First-principles data

an O vacancy near the interface of HfO2/SiO2 on Si(001) (model 2), 1.1 Å into the amorphous HfO2 from interface 3, the second interface of SiO2 with HfO2, at a site bonded to 2 Hf + 1 Si by HSE (remark: one site in one model; one charge is only metastable; this method missed its lab check) → E_t − E_v (+1/0), Si -0.31 eV, E_CBM(Si) − ε(+1/0) 1.44 eV, ε(+1/0) − E_VBM, a-HfO2 2.51 eV, trap depth below the conduction band of amorphous HfO2, +1/0 transition 3.04 eV, ε(+1/0) − E_VBM, a-SiO2 3.27 eV, trap depth below the conduction band of amorphous SiO2, +1/0 transition 4.20 eV
interstitial H in the HfO2/Si(001) interface region, 0.1 Å into the amorphous HfO2 from interface 2, the lower (001) face of Si against HfO2, bonded to 1 O at charge +1, bonded to 1 H at charge -1 by r²SCAN (remark: one site in one model; one charge is only metastable; its rebonding leaves an atom further out short of a bond; its depth differs with its charge; the same calculation in HSE06 missed its lab check) → E_t − E_v (+1/0), Si 1.03 eV
complex of hydrogen with silicon-site phosphorus close to where SiO2 meets (001)-oriented Si, 2.7 Å into the Si from interface 1 by HISS (remark: one site in one model; a metastable level in HSE06; includes a wider rearrangement of the stack; its depth differs with its charge; the same calculation in HSE06 missed its lab check) → E_t − E_v (+2/+1), Si 0.44 eV
a Si vacancy with added H near the interface of Si3N4 on Si(001), 3.8 Å into the Si from interface 1 by HISS (remark: one site in one model; one charge is only metastable; the passivant doesn't stay bonded at the defect; includes a wider rearrangement of the stack; its rebonding leaves an atom further out short of a bond; the same calculation in HSE06 missed its lab check) → E_t − E_v (+3/+2), Si -0.21 eV
interstitial H in the Si4O5N2/Si(001) interface region, 1.3 Å into the Si from interface 1, bonded to 1 N at charge +1, bonded to 1 Si at charge -1 by HISS (remark: one site in one model; its depth differs with its charge; the same calculation in HSE06 missed its lab check) → E_t − E_v (+1/-1), Si 1.26 eV
H interstitial near the interfaces of Hf0.5Zr0.5O2 on SiO2 on Si(001), 0.7 Å into the amorphous SiO2 from interface 1, the upper (001) face of Si against SiO2, bonded to 2 Si at charge +1, bonded to 1 Si at charge -1 by r²SCAN (remark: one site in one model; not converged with the cell's size; its depth differs with its charge; the same calculation in HSE06 missed its lab check) → E_t − E_v (+1/-1), Si 0.45 eV
a Si dangling bond (backed by two Si and one O) with As in place of the Si near the interface of Al2O3 on Si(001), 0.6 Å into the Si from interface 2, the lower (001) face of Si against Al2O3 by HSE (remark: one site in one model; this method missed its lab check) → E_t − E_v (-1/-2), Si 0.99 eV
an N dangling bond (backed by two Si) with Se in place of the N near the interface of Si2N2O on Si(001), 0.4 Å into the amorphous Si2N2O from interface 1 by TASK (remark: one site in one model; one charge is only metastable; the same calculation in HSE06 missed its lab check) → E_t − E_v (+1/0), Si -0.51 eV